Calculated properties

A Co substitutional on Pt (next to 2 Ge, 2 Ni, 2 Pt and 4 Si) in PtNiGeSi (space group Pm) (1/8 substitution) was studied in PBE, where its substitution energy equals 0.5 eV.

Within HSE06@PBE, the (001) surface of alpha-cristobalite SiO2 (space group P43212) (7.0 Å film) is found to have a theoretical band gap of 5.5 eV. In experiments on bulk SiO2 (phase not stated), the band gap is 8.95 eV.

TaSnS2 (space group P63/mmc) was studied in r2SCAN+SOC (remark: doubtful), where its density of states within about 0.4 eV of the Fermi level equals 0.243 states/eV per atom.

A (010) slab of ordered In0.8Al0.2As (space group Cm) (film thickness 6.5 Å) was studied in r2SCAN, where its theoretical smallest direct gap equals 1.087 eV.

rutile molybdenum(IV) oxide was studied in r2SCAN, where its density of states within about 0.2 eV of the Fermi level equals 0.279 states/eV per atom.

A (001) slab of rutile manganese difluoride (film thickness 5.0 Å) was studied in WC (remark: not the ground state), where its electron affinity equals 3.1 eV.

Within PBE, PtNiCu6 (space group P4/mmm) is found to have a lattice constant a of 3.672 Å and a lattice constant c of 7.262 Å.

A neutral C-on-P antisite defect in Nb3CP2 (space group R32) (24-atom simulation cell) was studied in PBEsol, where its density of states within about 0.4 eV of the Fermi level equals 0.633 states/eV per atom.

A Hf substitutional on Ti in Ti2PbC MAX phase (1/16 substitution) was studied in LDA (remark: doubtful: it includes the strain energy of another functional's geometry), where its substitution energy equals 0.0 eV.

The (11-20) surface of GaAl4As3Sb2 (space group R3m) (8.4 Å film) was studied in PBE, where its ionization energy equals 5.0 eV.

alpha-NaS (space group P-62m) was studied in PBEsol, where its mean electronic relative permittivity equals 3.864 and its long-wavelength refractive index (mean over directions) equals 1.966.

Within PBEsol, a (11-20) slab of CSi2 (space group P3m1) (film thickness 4.8 Å) is found to have a work function of 5.2 eV.

Within LAK, a (001) slab of cadmium metastannate (space group C2/m) (film thickness 7.0 Å) is found to have an ionization energy of 8.0 eV.

An atomically thin sheet of GeBi2I2 (space group R-3m) (1L) was studied in LDA (remark: doubtful), where its density of states within about 0.2 eV of the Fermi level equals 0.030 states/eV per atom.

Within PBE, a (100) slab of Al2Cd (space group I4/mmm) (film thickness 7.6 Å) is found to have a work function of 4.0 eV.

Within PBEsol, a P substitutional on C in Si3CGe2 (space group I-4m2) (1/5 substitution) is found to have a lattice constant a of 3.685 Å, a lattice constant c of 15.50 Å, a mean distance from the doped site to its 4 nearest neighbours of 2.423 Å and a change in volume per atom of 3.457 %.

Cd12S10TeSe (space group P1) was studied in PBEsol, where its hole mass (harmonic mean over directions) equals 0.296 m_e and its energy of mixing from Cd6S5Se and Cd6S5Te in the Cm structure equals -0.026 meV/atom.

Within PBEsol, a (001) slab of α-lanthanum carbide (film thickness 16.3 Å) is found to have a surface energy of 0.9 J/m2.

Within PBEsol, a neutral Sb-on-P antisite defect in ordered InP0.75Sb0.25 (space group P-43m) (32-atom simulation cell) is found to have a theoretical gap between filled and empty levels of 0.000 eV.

A neutral vacant Nb site (site 2 of 2) in ordered Ta0.4Nb0.6N (space group P-6m2) (40-atom simulation cell) was studied in r2SCAN, where its mean outward shift of the defect site's first shell of neighbours equals 0.074 Å and its largest shift of a host atom equals 0.160 Å.

wurtzite AlN (space group P63mc) was studied in HSE06, where its theoretical band gap equals 5.3 eV. Experimentally, it has a band gap of 6.2 eV (wurtzite, 298 K).

A (110) slab of β-cobalt monoaluminide (film thickness 10.0 Å) was studied in LDA, where its surface energy equals 2.5 J/m2.

A (100) slab of rutile vanadium(IV) oxide (film thickness 6.8 Å) was studied in r2SCAN, where its work function equals 5.5 eV. When VO2 (P21/c) is measured, the work function is 4.81 eV.

The (110) surface of W6C5 (space group C2/m) (8.7 Å film) was studied in LDA, where its density of states within about 0.2 eV of the Fermi level equals 0.379 states/eV per atom.